Simulation summary

Compound  Space group  System  Functional  Remark  Result
GeHf2Sn  R3m  -  PET-OMat-S (machine-learned potential)  -  formation enthalpy -0.23 eV atom⁻¹
CuW  P4/mmm  -  DFT (PBEsol)  without LO-TO splitting  top zone-centre optical mode 245 cm⁻¹
CoFeTe2  -  isolated sheet, biaxial in-plane strain ε = +2.25%  DFT (r2SCAN)  doubtful  density of electronic states g(E) within roughly 0.2 eV on either side of the Fermi level 0.465 states/eV per atom; elastic strain energy 5.995 meV/atom; average in-plane stress (tensile positive) 1.461 N/m
LiMn2Na3O6  P-31m  -  PBE+U  -  volume 10.4 A^3/atom
Cl6FeSc  -  isolated sheet  PW91  doubtful  me* 3.41 m0
S2Se2SnTa  P-6m2  -  PBE+D3(BJ)  -  density of electronic states g(E) within roughly 0.2 eV on either side of the Fermi level 0.414 states/eV per atom
N8Si3Zr3  P-6  -  DFT (PBE)  -  me* 0.47 m0
GeO6Si2  C2  (001) in-plane biaxial strain of -1%  DFT (r2SCAN)  -  me* 0.52 m0